O solute atom at the Σ9 (221) symmetric tilt grain boundary about the [1-10] axis in body-centred cubic Mo, most stable interstitial site, one solute atom per 0.89 nm² by DFT (r2SCAN) (remark: this method missed its lab check) => segregation energy from an interstitial site in bulk Mo (negative if bound) -2.85 eV